At the r2SCAN+U+rVV10 level, Co₂O₃ (space group C2/m) shows a density of 5.29 g/cm³ and an energy above competing phases of 292 meV/atom. When Co2O3 (phase not stated) is measured, the density is 5.18 g/cm³ (288 to 298 K). According to r²SCAN, Ac2C2N (space group C2/m) has a density of 8.19 g/cm³, an energy above competing phases of 40 meV/atom, a cohesive energy of 6.04 eV/atom and a states at Fermi level of 0.30 per eV per atom.